Simulation summary

With optB88-vdW//rev-vdW-DF2, we obtain for the surface reaction CCCHCHCC_ads → CHCHCC_ads + C2_ads over Mo(111) (remark: not checked against measurements) a surface reaction energy ΔE, each adsorbate in its own cell of 0.00 eV.

Calculations on the reaction Ru(PhEt)(Et-chd·H)* + H2 → RuH(PhEt)(Et-chd·H)* + H* (with that H on an atom that held the fragment) on amorphous Al<sub>2</sub>O<sub>3</sub> with 7.2 OH sites per square nanometer on which Ru(PhEt)(Et-chd) has chemisorbed by Ru-O bond formation and H transfer from surface O-H to the Et-chd ligand (A = 1.11 nm² per cell) with rev-vdW-DF2//r2SCAN+rVV10 (remark: not checked against measurements; a product has no bond to the surface, and might desorb; one patch of a glass that a learned potential made; other bonds change too; the reference surface relaxed to a lower form; the slab has a lower form; the surface rearranged as it relaxed) yield an adsorbed-product state energy with respect to the isolated reactants of -1.09 eV.

Calculations on the reaction [CHO2]* + MoO2Cl2 → Cl* + [CHO2]MoO2Cl at a full inhibitor layer of HCOOH (bound by HCOOH + OH* → CHO2* + H2O; 4.1 per nm²) on amorphous SiO<sub>2</sub> with 4.1×10¹⁴ OH/cm² (A = 1.45 nm² per cell) with HSE06-D3(BJ)//r2SCAN+rVV10 (remark: not checked against measurements; one patch of a glass that a learned potential made; the slab has a lower form) yield an adsorbed-product state energy with respect to the isolated reactants of -0.31 eV and an overall energy change of reaction from isolated reactants to isolated products of 0.40 eV.

Calculations on the reaction Ru(EtCp)2 → C14H17Ru* + H* (by C-H scission; Ru(EtCp)2 = bis(ethylcyclopentadienyl)ruthenium) at a full inhibitor layer of trimethylamine (bound by NMe3 → C3H8N* + ½ H2; 3.2 per nm²) on Ru (0001), bare (A = 1.57 nm² per cell) with r2SCAN+rVV10 (remark: not checked against measurements) yield an adsorbed-product state energy with respect to the isolated reactants of -0.32 eV.

With rev-vdW-DF2, we obtain for acac* + CH<sub>3</sub>CH<sub>2</sub>OH* → Hacac* + CH<sub>3</sub>CH<sub>2</sub>O* on Rh(111) (Hacac: acetylacetone (enol), acac: acetylacetonate) (remark: not checked against measurements) a surface reaction energy ΔE, each adsorbate in its own cell of -0.13 eV.

Calculations on the reaction Co(tmeda)(CH3)Cl* → Co(tmeda)Cl* + CH3* on Al/Co-terminated CoAl(110) (tmeda: tetramethylethylenediamine) with rev-vdW-DF2 (remark: this method puts whole depositions too far uphill) yield a surface reaction energy ΔE, each adsorbate in its own cell of -0.77 eV.

With RPBE//r2SCAN+rVV10, we obtain for the reaction Hthd → C11H19O2* + H* (by C-H scission; Hthd = 2,2,6,6-tetramethyl-3,5-heptanedione (enol)) on Cu (111), bare (A = 1.48 nm² per cell) (remark: not checked against measurements) an adsorbed-product state energy with respect to the isolated reactants of 2.22 eV.

With r2SCAN+rVV10, we obtain for the reaction aniline → NHPh* + H* (by N-H scission, with the H going to the surface's N) on clean (100)-oriented TiN surface (A = 1.16 nm² per cell) (remark: not checked against measurements) an adsorbed-product state energy with respect to the isolated reactants of -0.71 eV.